Computed values

crystal  space group  theory  result  measured
wurtzite CuI  P63mc  r2SCAN+D3  ΔEf -0.14 eV/atom  CuI (marshite, F-43m): formation enthalpy = -67.8 kJ/mol, or -0.351 eV/atom (298 K)
Si2H4O(OH)F  P1  r2SCAN+D4  ρ 1.57 g/cm^3  -
CdMnO3  Pnma  DFT (PBE)  volume 10.5 Å^3/atom  -
Na3Gd3Se2S4  P-3m1  DFT (PBE)  ΔEf -1.80 eV/atom  -
SrCaSi2N4  I-4  PBE0  Eg (PBE0) 5.76 eV  -
SmBiPo  P4/nmm  r2SCAN+rVV10  ΔEf -0.77 eV/atom  -
W2Br3Cl3  Pmmn  r2SCAN+U+rVV10  ΔEf -0.84 eV/atom  -
CsMn2P2  I4/mmm  r2SCAN+rVV10  B0 34 GPa  -
Ta4MoCN4  Amm2  r2SCAN+rVV10  ΔEf -1.14 eV/atom  -
BaSrAg4Se4  P4/mmm  HSEsol  calculated direct band gap 1.43 eV; ρ 6.89 g/cm^3; energy relative to the most stable decomposition products 51 meV/atom  -
Cs2K3Zn5As5  Amm2  HSE06 hybrid DFT  calculated direct band gap 1.17 eV  -
Li2Gd2GaGe  P-6m2  r2SCAN meta-GGA  ρ 6.18 g/cm^3; energy relative to the most stable decomposition products 70 meV/atom; energy of cohesion 3.53 eV/atom; D(EF) 0.44 per eV per atom  -